DFT results

According to DFT-LDA, Ca/Ti co-doped rocksalt AlN with 25% Ca and 25% Ti on the cation sites (stress-free, one quasi-random Al24Ca12Ti12N48 cell) (remark: not checked against measurements) has a lattice parameter a of 4.280 Å.

According to ωB97M-V//ωB97X-D3(BJ), the gas-phase ion-pair formation e⁻ + InH3(NMe3) → InH2(NMe3)⁺ + H⁻ + e⁻ (remark: not checked against measurements) has a 0 K thermochemical limit for the reaction of 7.85 eV.

At the r²SCAN level, a Ga atom (bonded to 5 O; 3.32 Å from the defect) at interstitial H (charge -1; as a hydroxyl; nearest metals Ga at 2.4 Å, Ga at 2.4 Å, Ga at 2.4 Å, Ga at 2.5 Å and Ga at 2.8 Å) in amorphous indium gallium zinc oxide with an atomic ratio of In:Ga:Zn = 1:4:1 (remark: such values missed their lab check; a learned potential made the glass; it may ionize in a larger cell; metals trap two of the electrons, and in HSE06 such forms are almost never as stable as charge +1) shows a ⁷¹Ga C_Q of 16.2 MHz and an electric field gradient asymmetry parameter of 0.26.

According to r²SCAN ΔSCF on r²SCAN+rVV10 geometries, a C atom (bonded to 3 C and Ru; C-C 1.43 to 1.50 Å, C-Ru 2.16 Å) of intact adsorbed (2,4-dimethylpentadienyl)(ethylcyclopentadienyl)ruthenium on clean Mo(110) (coverage 0.89 per nm²) (remark: not checked against measurements; partly dissociated, with a bond stretched by over 18%) has a core-level C 1s binding-energy shift (relative to C bonded to 3 C and Ru in gaseous Ru(EtCp)(dmpd), 1.42, 1.43, 1.50 and 2.23 Å from its heavy neighbours, after adding the adsorbate-free surface's work function) of -0.99 eV, an initial-state part of the C 1s shift (relative to C bonded to 3 C and Ru in gaseous Ru(EtCp)(dmpd), 1.42, 1.43, 1.50 and 2.23 Å from its heavy neighbours, after adding the adsorbate-free surface's work function) of 1.11 eV and a final-state (screening) part of the C 1s shift (relative to C bonded to 3 C and Ru in gaseous Ru(EtCp)(dmpd), 1.42, 1.43, 1.50 and 2.23 Å from its heavy neighbours, after adding the adsorbate-free surface's work function) of -2.10 eV.

According to r²SCAN, an interstitial O₂ molecule in amorphous In-Ga-Zn oxide (In:Ga:Zn = 3:1:2) (charge -1, as a superoxide ion, with O bonded to Zn at 1.94 Å, and O bonded to Zn at 2.03 Å, Zn at 2.14 Å) (remark: a learned potential made the glass) has a length of the O-O bond of 1.337 Å, a largest harmonic vibrational wavenumber with only the defect atoms free to move of 1106 cm^-1 and a mean q_Bader of that O of -0.43 e.

At the GGA-PBEsol level, diffusion of the Ni vacancy along the Σ5 (210)[001] symmetric tilt grain boundary in CsCl-type NiAl (remark: not checked against measurements) shows a migration energy along [001] of 0.29 eV, a migration energy along [12̄0] of 1.98 eV, an excess migration barrier over bulk for the easiest direction of -2.35 eV and a migration barrier in the easiest direction minus the bulk's, plus the segregation energy of -2.38 eV.

At the transition-state theory with Eckart tunneling on ωB97M-V//ωB97X-D3(BJ) level, the bimolecular gas-phase exchange SiHCl₃ + AlI₃ → SiHCl₂I + AlClI₂ (remark: not checked against measurements) shows a log10 of the reaction efficiency k/k_coll at 100 °C in the high-pressure limit of -13.7, a log10 of the reaction efficiency k/k_coll at 200 °C in the high-pressure limit of -12.1, a log10 of the reaction efficiency k/k_coll at 300 °C in the high-pressure limit of -11.0 and a log10 of the reaction efficiency k/k_coll at 400 °C in the high-pressure limit of -10.2.

According to harmonic transition-state theory on RPBE//rev-vdW-DF2, the reaction (EtCp)* + O* → cyclo[C(CHCH3)CHCHCHCH]* + OH* on Co(0001) has a base-10 logarithm of the per-site forward rate constant in s⁻¹ at 200 °C and unit coverages of -0.3, a base-10 logarithm of the per-site forward rate constant in s⁻¹ at 300 °C and unit coverages of 2.0, a base-10 logarithm of the per-site forward rate constant in s⁻¹ at 400 °C and unit coverages of 3.6 and a log10 of the site-normalized backward rate constant in s⁻¹ at unit coverages, 300 °C of 5.2.

According to PBEsol on HSE06 geometries, an O vacancy with added N (charge -1; 2.5 Å into the amorphous InGaZnO4 from the interface; nearest its centre are N at 0.0 Å, Ga at 1.9 Å and Zn at 1.9 Å) in a stack of amorphous InGaZnO₄ capped with amorphous Al₂O₃ (remark: atoms' shifts narrowly missed their lab check; one small model of the interface; includes a wider rearrangement of the stack) has a defect-induced initial-state O 1s CLS of a single atom at 3.5 Å from the centre of the defect of -0.27 eV, a defect-induced ΔEB(O 1s) (initial state, one atom 3.7 Å from the defect center, 3rd highest of 3 distinct values there) of -0.57 eV, an initial-state ΔBE(O 1s) due to the defect (single atom, 2nd highest ΔBE of 3 site types 3.7 Å from defect center) of -0.35 eV and an initial-state ΔBE(O 1s) due to the defect (single atom, highest ΔBE of 3 site types 3.7 Å from defect center) of -0.15 eV.

According to DFT-LDA, Al,Y-codoped m-HfO₂ (P21/c), 6.25% Al and 6.25% Y per cation site, compensating V_O on 3.12% of O sites (stress-free, one quasi-random Hf28Al2Y2O62 cell) (remark: not checked against measurements) has a mean optical dielectric constant of 4.79.

According to r²SCAN+rVV10, (cyclopentadienyl)tris(dimethylamido)hafnium adsorbed on a full inhibitor layer of acetylacetone (enol) (bound by Hacac → C5H7O2* + ½ H2; 2.7 per nm²) on clean Cu(111) (1.48 nm² cell) (remark: not checked against measurements; the inhibitors move aside, over an unknown barrier) has an adsorption energy for molecular (undissociated) adsorption, negative if favourable of -0.71 eV.

At the scalar-relativistic CCSD(T) level, an isolated pair of neutral Al and S atoms (lowest electronic state found, classical scattering by the repulsive part of the potential, by centre-of-mass energy) (remark: not checked against measurements) shows a σMT(E = 100 eV) of 2.87 Å², a σMT(E = 300 eV) of 1.51 Å², a σMT(E = 1000 eV) of 0.697 Å² and a σMT(E = 3000 eV) of 0.280 Å².